Task: estimate the r2SCAN meta-GGA result for InGaSc2Al4O12 (space group P-1) (remark: doubtful: the cell and its end members may not have kept one structure).
Answer: energy of mixing from InScAl2O6 and GaScAl2O6 in the P21/c structure 11.66 meV/atom